InGaSeTe [No. 160] by PBE+D3(BJ) => lattice constant a 4.059 Å, lattice constant c 24.85 Å, density 5.494 g/cm³, mean distance to the nearest neighbour 2.646 Å, mean spacing of the layers 8.283 Å
K4HgP2 [No. 166], Ba_K center (9-fold site), +0.8% equibiaxial strain parallel to (0001), Ba doping level 25% by PBEsol => lattice constant a 5.654 Å, lattice constant c 27.74 Å, mean distance from the doped site to its 9 nearest neighbours 3.634 Å, change in volume per atom 3.470 %